Computed values

The Zn_i defect in zinc-blende Ge0.5Si0.5 (space group #216) was studied in r²SCAN (remark: this charge state isn't settled), where its nearest-neighbour Zn–Si distance, charge state +1 equals 2.46 Å.